Calculated properties

1. cubic MgNi₄Sb [F4̄3m]: r2SCAN mean Bader charge (Mg) 1.63 e, mean Bader charge (Ni) -0.39 e, mean Bader charge (Sb) -0.07 e
2. orthorhombic Te₅Zn [Cmmm]: r2SCAN+rVV10 mean Bader charge (Zn) 0.58 e, mean Bader charge (Te) -0.12 e
3. MnCuAu2 [Pmmn]: r2SCAN mean Bader charge (Mn) 1.02 e, mean Bader charge (Cu) 0.22 e, mean Bader charge (Au) -0.62 e
4. orthorhombic Al₅La₆Zn [Cmmm]: r2SCAN mean Bader charge (La) 1.11 e, mean Bader charge (Zn) -0.92 e, mean Bader charge (Al) -1.15 e